Calculated properties

1. gaseous ZrF(NMe2), name: (dimethylamido)fluorozirconium: ωB97X-D3(BJ) (remark: a ground state's spin is unsure) zero-point vibrational energy 2.271 eV
2. gaseous Ir(O)H2⁺, triplet, cation of: dihydridooxoiridium: ωB97X-D3(BJ) zero-point vibrational energy 0.499 eV
3. gaseous MoEtCl4⁻, triplet, anion of: tetrachloro(ethyl)molybdenum: ωB97X-D3(BJ) zero-point vibrational energy 1.909 eV
4. gaseous AlMe2(O2CH)⁺, doublet, cation of: (formato)dimethylaluminium: ωB97X-D3(BJ) zero-point vibrational energy 2.570 eV
5. gaseous SiCl(NMe2)⁻, doublet, anion of: chloro(dimethylamido)silicon: ωB97X-D3(BJ) zero-point vibrational energy 2.258 eV
6. gaseous GeMe(vinyl), name: methyl(vinyl)germanium: ωB97X-D3(BJ) zero-point vibrational energy 2.112 eV
7. gaseous WO2(NMe2)2, name: bis(dimethylamido)dioxotungsten: ωB97X-D3(BJ) zero-point vibrational energy 4.675 eV
8. gaseous Si2HCl5⁺, doublet, cation of: pentachlorodisilane: ωB97X-D3(BJ) zero-point vibrational energy 0.508 eV, lowest normal-mode frequency (harmonic) 31 cm^-1, largest harmonic wavenumber 2302 cm^-1
9. gaseous In(C5Me5)Me⁺, singlet, cation of: methyl(pentamethylcyclopentadienyl)indium: ωB97X-D3(BJ) zero-point vibrational energy 7.077 eV
10. gaseous SiH2(CF3), name: dihydrido(trifluoromethyl)silicon: ωB97X-D3(BJ) zero-point vibrational energy 0.806 eV, lowest normal-mode frequency (harmonic) 140 cm^-1, largest harmonic wavenumber 2273 cm^-1
11. gaseous CF3CH=CHF, name: (E)-1,3,3,3-tetrafluoropropene: ωB97X-D3(BJ) zero-point vibrational energy 1.370 eV
12. gaseous PdCp(allyl)⁻, doublet, rearranged, anion of: (allyl)(cyclopentadienyl)palladium: ωB97X-D3(BJ) zero-point vibrational energy 4.092 eV
13. gaseous CuF(NH2), name: amidofluorocopper: ωB97X-D3(BJ) zero-point vibrational energy 0.719 eV, lowest normal-mode frequency (harmonic) 112 cm^-1, largest harmonic wavenumber 3639 cm^-1
14. gaseous BCl(NMe2)2, name: chlorobis(dimethylamino)borane: ωB97X-D3(BJ) zero-point vibrational energy 4.719 eV
15. gaseous HfCl2(OMe), name: dichloro(methoxo)hafnium: ωB97X-D3(BJ) zero-point vibrational energy 1.189 eV, lowest normal-mode frequency (harmonic) 8 cm^-1, largest harmonic wavenumber 3133 cm^-1
16. gaseous GaMe(AsH3)⁻, doublet, anion of: (arsine)(methyl)gallium: ωB97X-D3(BJ) (remark: more diffuse functions might bind the anion more; the ion is at best metastable) zero-point vibrational energy 1.525 eV
17. gaseous RuOI⁺, singlet, cation of: iodooxoruthenium: ωB97X-D3(BJ) (remark: a ground state's spin is unsure) zero-point vibrational energy 0.092 eV
18. gaseous CF3NO, name: trifluoronitrosomethane: ωB97X-D3(BJ) zero-point vibrational energy 0.583 eV, lowest normal-mode frequency (harmonic) 80 cm^-1, largest harmonic wavenumber 1774 cm^-1
19. gaseous AlMe3(OMe2)⁺, doublet, cation of: (dimethyl ether)trimethylaluminium: ωB97X-D3(BJ) zero-point vibrational energy 5.133 eV
20. gaseous AlH3(C2H4)⁺, doublet, rearranged, cation of: (ethylene)trihydridoaluminium: ωB97X-D3(BJ) zero-point vibrational energy 2.229 eV
21. gaseous Fe(C2H4)(CO)3⁻, doublet, anion of: tricarbonyl(ethylene)iron: ωB97X-D3(BJ) zero-point vibrational energy 2.112 eV
22. gaseous GeH2(vinyl), name: dihydrido(vinyl)germanium: ωB97X-D3(BJ) zero-point vibrational energy 1.541 eV, lowest normal-mode frequency (harmonic) 173 cm^-1, largest harmonic wavenumber 3224 cm^-1
23. gaseous BHBr, name: bromohydridoboron: ωB97X-D3(BJ) zero-point vibrational energy 0.263 eV
24. gaseous MoBr2, name: molybdenum dibromide: ωB97X-D3(BJ) zero-point vibrational energy 0.039 eV
25. gaseous TeF3⁺, singlet, cation of: tellurium trifluoride: ωB97X-D3(BJ) zero-point vibrational energy 0.189 eV
26. gaseous GeCl2I, name: dichloroiodogermyl radical: ωB97X-D3(BJ) zero-point vibrational energy 0.092 eV
27. gaseous PH2(OtBu)⁺, doublet, cation of: (tert-butoxy)phosphine: ωB97X-D3(BJ) zero-point vibrational energy 3.941 eV
28. gaseous TaHF3⁺, singlet, cation of: trifluorohydridotantalum: ωB97X-D3(BJ) zero-point vibrational energy 0.387 eV, lowest normal-mode frequency (harmonic) 158 cm^-1, largest harmonic wavenumber 2068 cm^-1
29. gaseous ZrCl4(thf), name: tetrachloro(tetrahydrofuran)zirconium: ωB97X-D3(BJ) zero-point vibrational energy 3.413 eV
30. gaseous W(iPr)F5⁺, doublet, in loosely held pieces, cation of: pentafluoro(isopropyl)tungsten: ωB97X-D3(BJ) (remark: DFT may falsely share the charge between the ion's pieces) zero-point vibrational energy 2.886 eV
31. gaseous IrCp(C2H4)⁺, doublet, cation of: (cyclopentadienyl)(ethylene)iridium: ωB97X-D3(BJ) zero-point vibrational energy 3.786 eV
32. gaseous Al(OEt)2⁻, singlet, anion of: diethoxoaluminium: ωB97X-D3(BJ) zero-point vibrational energy 3.806 eV